Computed values

| formula | space group | system | functional | remark | effective mass of electrons [m_e] |
|---|---|---|---|---|---|
| tetragonal CaCdF4 | P4/mmm, No. 123 | - | PBEsol | - | 0.50 |
| orthorhombic LiBiTi2O6 | Pmm2, No. 25 | +1.2% uniaxial strain along [100] | PBE | doubtful | 1.41 |